1. TiSi, (100) thin film, thickness t ≈ 10 Å: SCAN density of states within about 0.2 eV of the Fermi level 0.498 states/eV per atom